Calculated properties

According to DFT (PBE), a neutral vacant Zr site (Va(Zr)) (site 2 of 2) in Zr2GeSiO8 (space group No. 82) (24-atom cell) has a net spin magnetization integrated over the cell of 4 μB and a largest on-site spin moment of 0.460 μB.